In₃PAs₂ in No. 5 / SevenNet-l3i5+D3(BJ) (machine-learned potential) / K_0: 57 GPa
ordered Sn₀.₅Ge₀.₂₅Si₀.₂₅ in No. 25 / PBE / K_0: 47 GPa
Mg5Au2Zn5 in Pm / PET-OMAD-S (machine-learned potential) / K_0: 54 GPa
CsRbMg₂Br₃I₃ in No. 187 / BLYP+D3 / K_0: 20 GPa
PtPdGeSi in No. 26 / MACE-MPA-0 (machine-learned potential) / K_0: 144 GPa
BaSrZnAs₂ in No. 156 / PBEsol / K_0: 39 GPa
Bi2Sb2SeSTe4 in Cm / MACE-MPA-0 (machine-learned potential) / K_0: 15 GPa
Mg₂AsI in No. 160 / PBEsol / K_0: 24 GPa
In₄GaP₃Sb₂ in No. 160 / PBEsol / K_0: 55 GPa
TiSnSe4 in C2/m / rev-vdW-DF2 / K_0: 35 GPa
TaNbCN in No. 156 / PBEsol / K_0: 337 GPa
Sn₇Ge₃Si₂ in No. 156 / PBE / K_0: 45 GPa
Mg₂Zn₂SeTe₃ in No. 25 / PBE / K_0: 41 GPa
MgZnCd₄O₆ in No. 156 / MACE-MPA-0 (machine-learned potential) / K_0: 96 GPa
Mg₂CdZnS₄ in No. 6 / PBEsol / K_0: 63 GPa
K₆MnCl₈ in No. 225 / PBEsol / K_0: 18 GPa
PtAuSnGe₇ in No. 1 / PET-OMat-S (machine-learned potential) / K_0: 67 GPa
TiSn₃O₈ in No. 21 / PBE / K_0: 151 GPa
Th₂SiGeO₈ in No. 119 / MACE-MPA-0 (machine-learned potential) / K_0: 152 GPa
In₂Ga₂AlP₄As in No. 8 / GFN1-xTB (tight binding) / K_0: 69 GPa
InGa₂Al₂Sb₂As₃ in No. 8 / SevenNet-l3i5 (machine-learned potential) / K_0: 52 GPa
Sc₂Ta₂Al₃GaSi₄ in No. 5 / PET-OMAD-S (machine-learned potential) / K_0: 122 GPa
AlInB₄N₆ in No. 8 / PET-MAD-S 1.6 (machine-learned potential) / K_0: 148 GPa
Li2BaMgAsPO8 in P3 / MACE-MPA-0 (machine-learned potential) / K_0: 84 GPa